Computed values

Calculations on Zr2CuAl [Amm2] with DFT (r2SCAN) yield an intraband plasma frequency of 3.70 eV, a square root of the mean-square Fermi velocity of 3.12 ×10⁵ m/s, a bulk resistivity × electron mean free path of 12.1 ×10⁻¹⁶ Ω m², a plasma frequency along the direction where it is lowest of 2.59 eV, a maximum plasma energy ħω_p of 4.68 eV and a ρ × λ (best axis) of 8.44 ×10⁻¹⁶ Ω m².

Calculations on Ta3SbS8 [P63mc] with DFT (r2SCAN) yield a theoretical VBM–CBM gap of 0.0 eV.

Calculations on tetragonal As2Co2K [I4/mmm] with DFT (r2SCAN) yield a lightness (L*) of 69, an a* coordinate in CIELAB color space of 15, a CIELAB b* (+ yellow, − blue) of 2 and a C*_ab of 15.

Calculations on K4YAc3O8 [R-3m] with DFT (r2SCAN) yield an atomic volume of 19 Å3/atom.